HSE06 predicts that H at the Te position in Te1 Zn1 (remark: this method missed its lab check on levels) has a zero-phonon line (ZPL) for hole capture at q = -2 of 1.96 eV, a lattice reorganization energy λ (h⁺ capture, initial q = -2) of 0.49 eV, a ⟨ħω⟩ (h⁺ capture, initial q = -2) of 18 meV, a classical hole capture barrier from the configuration coordinate diagram (initial charge -2) of 1.11 eV, a photoluminescence peak energy for radiative recombination of a valence-band hole with the defect in charge state -2 of 1.47 eV and a spectral width of the emission at room temperature (h⁺ capture, initial q = -2) of 0.38 eV.
rev-vdW-DF2 predicts that the band of the rock of CH2 bonded to C and Si (the lower in wavenumber of 2 such; one mode per cell) at the reacting site after the step O-H* + Si(nPr)(OMe)3 → O-Si(nPr)(OMe)2* + MeOH on α-cristobalite SiO2(101) with 4.9 single silanols per nm² (1.6 nm² cell) (remark: such values missed their lab check in r2SCAN+rVV10; the product may have lower forms) has an ω$_{harm}$ of 693 cm-1.
r2SCAN+rVV10//rev-vdW-DF2 gives SiHCH$_3$* decomposition to CH$_3$* + SiH* on an Ni-terminated δ-Ni$_2$Si(100) slab with axes labelled so that b < a < c (remark: not checked against measurements) a reaction energy for separately adsorbed reactants and products of 0.42 eV.
r2SCAN-D4/SMD//B3LYP-D4 with no outer waters predicts that the formation of [Sb(C$_3$H$_2$O$_4$)(OH)(H$_2$O)] and H$_2$O from [Sb(OH)$_3$] and C$_3$H$_4$O$_4$ in aqueous solution (ligand, in any protonation state: malonate) (remark: not checked against measurements, and ωB97M-V/SMD's mean absolute error on binding constants is 8.1 log units) has a log K value for the reaction at 25 °C of 0.5.
optB88-vdW//r2SCAN+rVV10 predicts that the reaction [C5H7O2]* + MoCp2H2 → H* + [C5H7O2]MoH(C5H5)2 (MoCp2H2 = bis(cyclopentadienyl)dihydridomolybdenum) at a full inhibitor layer of acetylacetone (enol) (bound by Hacac + NH2* → C5H7O2* + NH3; 3.4 per nm²) on amorphous Si$_3$N$_4$ with 4.3×10¹⁴ cm⁻² NH$_2$ and 4.3×10¹⁴ cm⁻² NH (1.16 nm² cell) (remark: not checked against measurements; a structure isn't fully relaxed; from a constrained structure, not a true saddle; its edge-sharing tetrahedra may be unusually reactive; one patch of a glass that a learned potential made; the slab has a lower form) has an E$_{TS}$ relative to the separated reactants of 5.46 eV and an E$_{TS}$ − E$_{IS}$, with the adsorbed state as initial state (IS) of 6.28 eV.
r2SCAN predicts that an Ir interstitial defect in baddeleyite-type HfO$_2$ (net spin 0 μB at charge +1 and 1 μB at charge 0) (remark: one charge is never the lowest (negative U); the host also self-traps holes; such barriers missed their lab check, and real ones can be far lower) has a classical hole capture barrier at charge 0 from the configuration coordinate diagram of 1.14 eV.
optB88-vdW//r2SCAN+rVV10 gives Mo(CO)6 adsorbed on OH-terminated a-WO$_3$ (4.1 OH/nm²) as a model for tungsten native oxide (1.46 nm² cell) (remark: not checked against measurements; one patch of a glass that a learned potential made) an adsorption energy of the intact molecule, negative when bound of -0.72 eV.
optB88-vdW//rev-vdW-DF2 predicts that SiCl3I adsorbed on Si-terminated NiSi2(111) (remark: the same calculation in rev-vdW-DF2 missed its lab check on binding energies) has a ΔG$_{ads}$ (harmonic approximation, 200 °C, 10 Pa) of 0.66 eV, a ΔG$_{ads}$ (harmonic approximation, 300 °C, 10 Pa) of 0.92 eV and a ΔG$_{ads}$ (harmonic approximation, 400 °C, 10 Pa) of 1.17 eV.
harmonic transition-state theory on rev-vdW-DF2 predicts that the elementary step CHCHCHCCCO* + * → CHCHCHCC* + CO* on Ru(10$\bar{1}$1) (remark: this method missed its lab check on barriers) has a log10 of the forward rate constant in s⁻¹ at 200 °C of 8.8, a log10 of the forward rate constant in s⁻¹ at 300 °C of 9.6, a log10 of the forward rate constant in s⁻¹ at 400 °C of 10.1 and a log10(k$_{rev}$/s⁻¹) at 300 °C, per site at unit coverages of 1.3.
r2SCAN-D4//ωB97X-D3(BJ) predicts that the gas-phase dissociation i-C4H10 → iPr + CH3 (parent molecule: isobutane) (remark: not checked against measurements) has a bond strength (BDE, 0 K) of 3.28 eV.
LC-ωPBE-D3(BJ)/SMD//B3LYP-D4 with no outer waters gives the complexation equilibrium [Sn(H$_2$O)$_5$]²⁺ + C$_5$H$_7$O$_2$⁻ ⇌ [Sn(C$_5$H$_7$O$_2$)(H$_2$O)$_2$]⁺ + 3 H$_2$O in water (ligand, in any protonation state: acetylacetonate) (remark: the same calculation in ωB97M-V/SMD missed its lab check; the method's mean absolute error on like measurements is 8.8 log units) a log10 of the association constant at 25 °C of 22.8.
r2SCAN-D4//ωB97X-D3(BJ) predicts that gaseous Si(SiMe3)Cl3 (name: trichloro(trimethylsilyl)silane) (remark: not checked against measurements) has an adiabatic EA of 0.58 eV and an anion vertical detachment energy of 2.59 eV.
ωB97M-V//ωB97X-D3(BJ) predicts that loss of O⁻ from gaseous IrO$_2$Br⁻ to give IrOBr (remark: not checked against measurements; unsure, as CCSD(T) disagrees) has a ΔE of dissociation at 0 K of 5.98 eV.
transition-state theory on rev-vdW-DF2 with r2SCAN+rVV10's prefactor predicts that Fe_1 on monolayer MoS$_2$ (remark: the same calculation in r2SCAN+rVV10 missed its lab check on barriers) has a surface-diffusion hop rate per path, lowest-barrier direction, 25 °C of 0.66 s⁻¹, a surface-diffusion hop rate per path, lowest-barrier direction, 100 °C of 270 s⁻¹, a surface-diffusion hop rate per path, lowest-barrier direction, 250 °C of 260000 s⁻¹ and a surface-diffusion hop rate per path, lowest-barrier direction, 400 °C of 1.2e+07 s⁻¹.
vdW-DF2 gives NO on Mo(110) precovered with 0.5 ML O in threefold hollow sites, (2×1) cell (coverage 0.89 per nm², intact) (remark: a bond of the surface opens) a shortest bond from adsorbate N to surface Mo of 2.05 angstrom.
HSE06 on r2SCAN geometries predicts that an O atom (bonded to 1 In and 2 Ga at 1.80 to 2.17 Å) in low-density amorphous structure of InGaZnO$_4$ at 5.53 grams per cubic centimetre (defect-free, quenched sample 5) (remark: such values missed their lab check; a learned potential made the glass) has a C_Q (e²qQ/h) of ¹⁷O of 5.45 MHz.
scalar-relativistic r2SCAN gives the Xe–Re pair (neutral atoms, isolated) (lowest electronic state found, the interaction energy over the bare nuclei's repulsion) (remark: not checked against measurements) a Coulomb screening factor for atoms 0.4 Å apart of 0.0591, a Coulomb screening factor for atoms 0.45 Å apart of 0.0461, a Coulomb screening factor for atoms 0.5 Å apart of 0.0368, a Coulomb screening factor for atoms 0.6 Å apart of 0.0244, a Coulomb screening factor for atoms 0.7 Å apart of 0.0164 and a Coulomb screening factor for atoms 0.8 Å apart of 0.0112.
HSE06-D3(BJ)//r2SCAN+rVV10 gives the reaction Hf* + F* + SiH4(g) → HfH* + SiH3F(g) at a top Hf atom (originally bonded to 6 F) on a-HfF$_4$ (1.39 nm² cell) (remark: not checked against measurements; one site of one small amorphous model) a reaction energy for uptake of the ligand of 1.14 eV.
r2SCAN+rVV10 gives vacancy-compensated Gd-doped Pca2₁ Hf$_{0.5}$Zr$_{0.5}$O$_2$, Gd on 18.8% of cation sites and vacancies on 4.69% of O sites (stress-free, one quasi-random Hf13Zr13Gd6O61 cell) (remark: the polar phase is strongly distorted; a more distorted form of the stress-free polar phase is lower) a mean static k value at fixed strain of 26.0, a κ along the long axis a (static, fixed strain) of 21.3, a static relative permittivity ε$_r$ along the b axis at constant strain of 24.5 and an ε$_{33}$^S (static, polar axis c) of 32.2.
HSE06 + Boltzmann transport with a constant mean free path predicts that hexagonal Ga4 Li1 Y1 (No. 187) (r2SCAN structure) (remark: not checked against measurements) has a Δρ$_⊥$/ρ$_0$ (orbital, averaged over three axes, Bλ = 100 T·nm) of 2.6 %, a Δρ$_⊥$/ρ$_0$ (orbital, averaged over three axes, Bλ = 1000 T·nm) of 150 %, a longitudinal orbital MR ratio [ρ(B) − ρ(0)]/ρ(0) at Bℓ = 100 T nm, three-axis mean of 0.26 % and a longitudinal orbital MR ratio [ρ(B) − ρ(0)]/ρ(0) at Bℓ = 1000 T nm, three-axis mean of 5.5 %.
r2SCAN-D4/SMD//B3LYP-D4 predicts that Si-H cleavage by OH⁻(aq) in Si(SiH$_3$)$_2$F-H (cluster model for Si) (3 further explicit waters, etchant at 1 mol/L, associative path) (remark: this method missed its lab check) has a ΔG‡ at 25 °C (maximum rise in G from the reactants or any prior minimum) of 33.2 kJ/mol and a log10 of the Eyring rate constant per bond (s⁻¹) at 25 °C and 1 M etchant of 7.0.
r2SCAN+rVV10 gives polar orthorhombic (Pca21) ZrO$_2$ with Ce on 6.25% of the cation sites ((001) film at -1% biaxial strain, one quasi-random Zr30Ce2O64 cell) a mean BEC of Ce of 5.55 e, a mean BEC of Zr of 5.41 e and a mean BEC of O of -2.71 e.
HSE06 + Boltzmann transport with a constant mean free path gives hexagonal Ir1 Mg3 (No. 194) (r2SCAN structure) (remark: the same calculation in r2SCAN missed its lab check) a low-field Hall coefficient R$_0$ for H ∥ a at T = 295 K of 1.02 ×10⁻¹⁰ m³/C, a low-field ordinary R$_H$ (295 K, H ∥ c) of 0.381 ×10⁻¹⁰ m³/C and an ordinary R$_H$ at 295 K (low-field limit, directional average, negative if electron-like) of 0.806 ×10⁻¹⁰ m³/C.
PBEsol gives Cu(100) under 3% of biaxial tension a WF of 4.58 eV.